Ag2Nb8O21 (silver niobium oxide) [C2/m]; DFT-r2SCAN; average electron effective mass: 1.66 m₀
intermetallic Fe6CoPt [P4/mmm], (100) biaxial strain, ε = -0.8%; PET-OMat-S (machine-learned potential); elastic strain energy: 1.575 meV atom⁻¹; mean in-plane stress σ∥ (positive = tensile): -2.601 GPa
ScGe2SbTe5 [P3m1]; DFT-r2SCAN (remark: doubtful: it includes the strain energy of another functional's geometry); E_f: -0.4 eV per atom
Hg2ZnTe3 (mercury zinc telluride) [Imm2], uniaxial [010] strain of +3%; DFT (LDA); mean atomic volume: 32 A^3/atom
W2S3Te [Imm2]; MACE-MPA-0+D3(BJ) (machine-learned potential); incompressibility: 58 GPa
CuSbF2Cl2 [Pmn21]; SevenNet-l3i5+D3(BJ) (machine-learned potential); lowest optical phonon frequency at Γ (imaginary shown as negative): -60.61 1/cm
TaNb2C3 (tantalum niobium carbide) [C2/m]; r²SCAN+rVV10; calculated band gap Eg: 0.0 eV
zirconium titanate [Pmn2_1], +2% (001) biaxial strain, out-of-plane dimension fixed; DFT-PBE; average electron effective mass: 1.01 m₀
iron(III) tantalate [P2_1/c]; DFT-PBE; lattice constant a: 5.623 Å; cell length b: 4.744 Å; c lattice constant: 5.632 Å; density: 7.309 g/cc; mean nearest-neighbour distance: 1.996 Å; lattice parameter β (conventional cell): 114.5 deg
Ti3C2 (titanium carbide) [P6_3/mmc], at 8 GPa; DFT-r2SCAN (remark: doubtful); density of states within about 0.2 eV of the Fermi energy: 0.267 states/eV per atom
CrFeCo2N4 (chromium iron cobalt nitride) [Cm], (001) biaxial strain, ε = -1%; DFT-r2SCAN; mean atomic volume: 9 A^3/atom
VSeTe, free-standing 2D crystal; DFT-PBE (remark: doubtful); E_f: -0.5 eV per atom
TiNbN2 (titanium niobium nitride) [P-6m2]; PET-OMAD-S (machine-learned potential) (remark: without LO-TO splitting); ω_max(Γ): 684 1/cm
Ti3CN [R-3]; PET-OMat-S (machine-learned potential); lowest optical phonon frequency at Γ (imaginary shown as negative): 204.7 1/cm
intermetallic MnFePtAl [F-43m]; SCAN; density of states within about 0.2 eV of the Fermi energy: 0.561 states/eV per atom; avg. Fermi velocity vF: 1.760 10⁵ m/s; near-EF spin polarization: 87.67 %; max. atomic spin moment ms: 3.168 μB
α-cristobalite silica [P4_12_12], uniaxial [001] strain of -2%; DFT-PBEsol; lowest optical phonon frequency at Γ (imaginary shown as negative): 45.20 1/cm
PbSiGe2 [P2]; PET-OMat-S (machine-learned potential); E_f: 0.4 eV per atom
NbMoSe4 (niobium molybdenum selenide) [Cm]; rev-vdW-DF2; density of states within about 0.2 eV of the Fermi energy: 0.585 states/eV per atom
intermetallic Fe2PtNi5 [P4/mmm], uniaxial [001] strain of +1%; DFT-PBEsol; mean atomic volume: 11 A^3/atom
KSn2Cl5 (potassium tin chloride) [I4/mcm], at 1 GPa; DFT-PBE (remark: doubtful); average electron effective mass: 0.51 m₀
WFeCo2P2 [Pmc21], -3% biaxial strain in the (001) plane; DFT-PBE; lattice constant a: 3.490 Å; cell length b: 6.463 Å; c lattice constant: 6.030 Å; density: 10.24 g/cc; mean nearest-neighbour distance: 2.215 Å; d_min(Co–first shell): 2.115 Å
KCr3O8 (potassium chromium oxide) [C2/m], uniaxial [001] strain of -2%; DFT-PBE (remark: doubtful); orientationally averaged effective hole mass (harmonic average): 2.434 m₀
Hg4S2SeTe [P3m1], using the Cd4S2SeTe cell parameters; DFT-PBE; mean nearest-neighbour distance: 2.634 Å; mean distance between the mercury site and the 4 closest atoms: 2.678 Å
SnSi4Ge5 [I-4], uniaxial [001] strain of +0.5%; GLLB-SC; orientationally averaged effective hole mass (harmonic average): 0.142 m₀